Simulation summary

At the PET-OMAD-S (machine-learned potential) level, rock-salt BaSe [Fm-3m] (-0.75% biaxial strain in the (001) plane) shows a strain-induced change in total energy of 1.267 meV per atom and an average in-plane normal stress (+ tensile, − compressive) of -0.784 GPa. At the rev-vdW-DF2 level, a 2D form of GeBi<sub>2</sub>Se<sub>2</sub>Te<sub>2</sub> (remark: doubtful) shows a valence band maximum below the vacuum level of 5.39 eV.